[r2SCAN+rVV10] La4Sb2Te (I4/mmm, tetragonal): volume = 33.6 A^3/atom
[r2SCAN] Rh3Sn4 (C2/m, monoclinic): net magnetization = 0.00 μB/atom
[HSE06] PbTi2O6 (Pbcn, orthorhombic): E_form = -2.36 eV atom⁻¹
[strained cells' levels (r2SCAN, without spin-orbit coupling)] Na2Sr3P4 (P2_1/c, monoclinic): hole deformation potential Ξh = 1.9 eV